Compound & Symmetry & Case & Functional & Mean radial shift ⟨Δr⟩ of the defect's first neighbours (negative if inward) [Å] & Largest displacement of a host atom [Å] \\
\hline
ZnCdMgO3 & P3m1 & neutral vacant cadmium site, 24-atom cell & DFT-PBE & 0.102 & 0.114 \\
kesterite-type SnZnCu2S4 & - & neutral copper-on-zinc antisite defect, 32-atom cell & DFT-r2SCAN & -0.043 & 0.047 \\
GaInSSe & P-6m2 & neutral selenium-on-sulfur antisite defect, 32-atom cell & PBE+D3(BJ) & 0.038 & 0.038 \\
TiSeS & P-3m1 & neutral vacant selenium site, 24-atom cell & PBE+D3(BJ) & 0.089 & 0.090 \\
cristobalite-like BPO4 & - & neutral vacant boron site, 30-atom cell & DFT-PBEsol & 0.064 & 0.223 \\
TaSiC2 & P3m1 & neutral Si vacancy (site 2 of 4), 48-atom cell & DFT-PBEsol & 0.452 & 0.471 \\
Hf2V2GeSi & P4mm & neutral Si-on-Ge antisite, 24-atom cell & DFT-PBEsol & -0.019 & 0.024 \\
AuLa4LiO8 & Cmmm & neutral gold-on-lanthanum antisite defect (site 2 of 2), 28-atom cell & DFT-PBEsol & -0.056 & 0.386 \\
ordered ZnS0.75Se0.25 & Amm2 & neutral vacant selenium site, 48-atom cell & DFT-r2SCAN & -0.235 & 0.695 \\
B1 ZrN & - & neutral vacant zirconium site, 32-atom cell & DFT-PBEsol & 0.060 & 0.060 \\
Hf2TiC3 & I4/mmm & neutral C vacancy (next to 2 Hf and 4 Ti), 30-atom cell & DFT-PBEsol & 0.119 & 0.153 \\
AlInAsSb & R3m & neutral vacant indium site, 28-atom cell & DFT-PBE & -0.486 & 0.604 \\